Calculated properties

Calculations on monoclinic ordered InTe0.5S0.5 (P21/m) with HSEsol (remark: doubtful: it includes the strain energy of another functional's geometry) yield a total-energy difference E − E(ordered Fmmm) of -14.41 meV/atom.